DFT results

Crystal	Space group	Case	Functional	Remark	Result	observed
tetragonal Bi2RuVO6	P4/mmm, No. 123	-	DFT (PBEsol)	-	density 9.383 g/cm³; mean nearest-neighbour distance 2.080 Å; lattice parameter a 5.436 Å; unit cell dimension c 3.988 Å; mean distance d_avg of the 6 nearest atoms from the V site 1.921 Å	-
cubic CdCl2	Fm-3m, No. 225	-	PET-MAD-S 1.6+D3(BJ) (machine-learned potential)	-	total energy with respect to the R-3m structure 214.8 meV/atom	-
cubic HfSe2	Pa-3, No. 205	-	PBE+D3(BJ)	-	atomic volume 23.3 Å^3/atom	-
tetragonal ordered Hf0.25Zr0.75S2	P-4m2, No. 115	-	SCAN	doubtful: it includes the strain energy of another functional's geometry	enthalpy of formation -1.61 eV/atom	-
Sc2SSeTe	-	2D sheet	HSE06 hybrid DFT	doubtful	valence band maximum below the vacuum level 6.00 eV	-
trigonal TaCr4CN4	P3m1, No. 156	-	MACE-MPA-0 (machine-learned potential)	-	enthalpy of formation -0.41 eV/atom	-
PdCoOS	R3m	+1% biaxial strain in the (11-20) plane	DFT (PBEsol)	doubtful	electronic DOS in a window of about ±0.2 eV centered on the Fermi energy 0.430 states/eV per atom	-
Ag	-	-	r2SCAN meta-GGA	-	compression modulus 103 GPa	bulk modulus 103 GPa (fcc, isothermal)